DFT results

Formula & Symmetry & Case & Functional & Remark & Result \\
\hline
m-HfO2 & - & (Sc_Hf–Sn_Hf) defect complex & hybrid DFT (HSE06) & - & (+2/0) CTL above the VBM 0.19 eV; (+2/0) CTL below the CBM 5.50 eV; (0/-1) CTL above the VBM 0.55 eV; (0/-1) CTL below the CBM 5.14 eV; (-1/-3) CTL above the VBM 4.68 eV; (-1/-3) CTL below the CBM 1.00 eV \\
Ag1 Al1 S4 Zn2 & I-42m & point defect N_S & r²SCAN with HSE06 band edges & further charges may be stable & no. of unpaired e⁻ (charge 0) 1; no. of unpaired e⁻ (charge -1) 0.00 \\
Ir3 Si7 & Im-3m & (110) face, terminated by half a plane of Si over IrSi, from the bulk band edges & hybrid DFT (HSE06) & - & valence band maximum below the vacuum level 4.72 eV \\
SrCuScS3 & Cmcm & Zr on Sc's site & r²SCAN with HSE06 band edges & further charges may be stable & emission bandwidth at 300 K for hole capture by a center of charge 0 0.32 eV \\
4H-Ag & P63/mmc & (10-10) surface, ending in Ag over 2 Ag & DFT (r2SCAN) & - & perpendicular relaxation of the outermost silver atoms away from the slab's central plane -0.14 Å \\
HgCd3Cl8 & R-3m & Li on Hg's site, in equilibrium with the phases into which the crystal would decompose & r²SCAN+rVV10 with HSE06 band edges & further charges may be stable & defect formation energy E^f for a mid-gap Fermi level 0.61 eV \\
α-quartz GeO2 & P3121 & Sb on Ge's site & r²SCAN with HSE06 band edges & - & no. of unpaired e⁻ (charge +1) 0.00; no. of unpaired e⁻ (charge 0) 1; no. of unpaired e⁻ (charge -1) 0.00 \\
Li1 O3 Ta1 & R3c & argon diffusing interstitially, rhombohedral, q=0 & DFT (r2SCAN) & - & barrier to long-range migration in three dimensions 2.43 eV \\
O6 Pd1 Sr4 & R-3c & (01-12) face, terminated by half a plane of Sr over O & DFT (r2SCAN) & - & average surface stress (f_xx + f_yy)/2 (positive in tension) 1.2 N/m \\
zincblende ZnTe & - & (Cl_Te–V_Te) defect complex & hybrid DFT (HSE06) & v_Te can rearrange into a lower defect & pairing energy for (Cl_Te-V_Te)••• from Cl_Te• + V_Te•• (positive means attraction) -0.52 eV \\
Al5 C3 N1 & P63mc & (11-20) face, terminated by Al5 C3 N1 over Al5 C3 N1, from the bulk band edges & DFT (r2SCAN) & - & electron affinity 3.22 eV \\
TaNbC2 & R-3m & (10-11) surface, ending in half a plane of Nb over C & DFT (r2SCAN) & - & perpendicular relaxation of the outermost niobium atoms away from the slab's central plane -0.21 Å \\